Crystal & Space group & System & Functional & Single-axis rms vibrational amplitude of lutetium at 298 K with a machine learning interatomic potential [Å] \\
\hline
RbLuO2 & R-3m & element: Lu & PET-MAD, harmonic, on a structure that the potential relaxed and DFT didn't & 0.066 \\